First-principles data

Compound & Space group & System & Functional & Remark & Electron affinity [eV] \\
\hline
tetragonal In2BP3 & I-4m2 & (100) surface, t_film = 7.5 Å & HSE06 & - & 4.4 \\
orthorhombic magnesium tin oxide MgSnO2 & Pmm2 & two-dimensional crystal, 2 ML & HSE06 & doubtful & 1.8 \\
tungsten molybdenum selenide WMo2Se6 & - & neutral selenium-on-molybdenum antisite defect (site 1 of 2) in a sheet, supercell of 27 atoms & WC & - & 4.7 \\
SiSSe & P21/c & sheet, 1 layer & HSE06+D3 & - & 2.9 \\